DFT results

B20 ruthenium monosilicide, neutral silicon vacancy (VSi), supercell size: 32 atoms, chemical potential limit: Si-rich
functional: SevenNet-l3i5 (machine-learned potential)
ΔE_f: 2.35 eV

SeTeZn₂ (P3m1), (112̄0)-oriented surface, 6.2 Å slab
functional: PET-OMAD-S (machine-learned potential)
surface energy γ: 0.29 J/m²

MgO₃Zn₂ (P2₁), neutral zinc antisite on the magnesium site (ZnMg), 24-atom host supercell, chemical potentials taken from the elemental phases
functional: r2SCAN meta-GGA
ΔE_f: 2.52 eV

Pt2Ga3 (P-3m1), neutral Ga vacancy (11-fold site), 30-atom cell, Pt-rich
functional: PET-OMat-S (machine-learned potential)
ΔE_f: 0.20 eV

6H-zinc sulfide (P6₃mc), (101̄0)-oriented surface, 10.9 Å slab
functional: HSE06@PBE
theoretical band gap E_g: 2.10 eV
experimental value: bulk ZnS (6H, P63mc): band gap = 3.84 eV

Al₂As₂Ga₃P₃ (Cm), sulfur-for-arsenic substitution (SAs) (next to 3 Al and 1 Ga), 1 of 6 replaced
functional: RPBE+D3
remark: doubtful: it includes the strain energy of another functional's geometry
ΔE_sub: 0.16 eV

SnSi3Ge4 (R3m), neutral Si-on-Sn antisite, 32-atom cell, from the pure elements
functional: DFT-LDA
remark: doubtful: it includes the strain energy of another functional's geometry
ΔE_f: 0.08 eV

AsIn₂P (P4̄m2), neutral arsenic vacancy (VAs), supercell of 32 atoms
functional: r2SCAN meta-GGA
remark: doubtful: the moment doesn't fit the electron count, so bands are partly filled on this k-mesh
total spin moment m_s of the cell: 0.862 μ_B
largest single-site spin moment (m_max): 0.030 μ_B